PBEsol gives Cu₄AgAl (space group C2/m) a density of states within about 0.2 eV of the Fermi energy of 0.299 states/eV per atom, a G_H of 41.45 GPa, a Young's modulus (Voigt–Reuss–Hill average) of 113.7 GPa, a VRH Poisson's ratio of 0.371, a longitudinal wave velocity of the polycrystalline aggregate of 4.891 km/s and a shear sound speed (polycrystalline) of 2.213 km/s. HSE06 gives PtAu8 (space group I4/mmm) a density of states within about 0.2 eV of the Fermi energy of 0.236 states/eV per atom.